{"compound": "AgBi₂In", "space_group": "P6̄m2, #187", "system": "on the lattice of AgInSn2", "method": "DFT-LDA", "remark": "doubtful", "density of states within about 0.2 eV of the Fermi level [states/eV per atom]": 0.529}